Calculated properties

BaSbO3 (C2/m) | SCAN+rVV10 (remark: doubtful) | hole mass (harmonic mean over directions) 0.649 m_e
Pd2PtNi5 (Cmmm) | BEEF-vdW | density of states within about 0.2 eV of the Fermi level 1.580 states/eV per atom | spin polarisation near the Fermi level -76.20 % | largest spin moment on one atom 0.771 μB
TiPt2Al (P4/mmm) | HSE (remark: doubtful: differences from other cells or methods may come from unequal k-meshes, smearings or other settings) | shear modulus (Hill average) 88.48 GPa | Young's modulus (Hill average) 233.1 GPa | elastic constant C11 325.9 GPa | elastic constant C12 127.6 GPa | elastic constant C13 176.1 GPa | elastic constant C33 301.3 GPa
La4Ir3Ga (Pmm2), at 3 GPa | SCAN+rVV10 | density of states within about 0.2 eV of the Fermi level 0.568 states/eV per atom
SrCu2O2 (I41/amd), +0.75% uniaxial deformation along [110] | GGA-PBEsol | mean electron mass 0.32 m_e
Ti4NbGa3 (I4/mmm) | N12-SX | density of states within about 0.2 eV of the Fermi level 0.304 states/eV per atom
GeGa4STe6 (P-3m1) | r2SCAN+rVV10 | density 6.086 g/cm³ | mean distance to the nearest neighbour 2.742 Å | lattice constant a 3.981 Å | lattice constant c 22.84 Å | mean distance from the Ga site to its 6 nearest neighbours 2.803 Å
NbW3S4Se4 (Imm2) | r2SCAN+SOC (remark: doubtful: it includes the strain energy of another functional's geometry) | energy of formation -0.8 eV/atom
Ti2Nb3Ru5 (P4/mmm), at 5 GPa | r2SCAN+SOC | density of states within about 0.2 eV of the Fermi level 0.856 states/eV per atom
RuAlCo (Pmm2) | LDA (remark: not the ground state; doubtful: it includes the strain energy of another functional's geometry) | energy of formation -0.3 eV/atom
Cd4S2SeTe (P3m1) | LDA (remark: doubtful: it includes the strain energy of another functional's geometry) | energy of formation -0.5 eV/atom
beta-SrGeP2O8 | r²SCAN | shear modulus (Hill average) 61.09 GPa | Young's modulus (Hill average) 148.9 GPa | Poisson's ratio (Hill average) 0.219 | longitudinal speed of sound in a polycrystal 6.538 km/s | transverse speed of sound in a polycrystal 3.923 km/s
Cd2LaRh (Cmcm), +3% uniaxial deformation along [010] | optB86b-vdW | density of states within about 0.2 eV of the Fermi level 0.573 states/eV per atom
Li4SiGeS6 (P1) | r²SCAN (remark: doubtful) | hole mass (harmonic mean over directions) 2.037 m_e
La2Y3ScS9 (P3m1) | HSE | volume 24 Å³/atom
HfZr2GeS8 (C222) | WC | calculated band gap 0.2 eV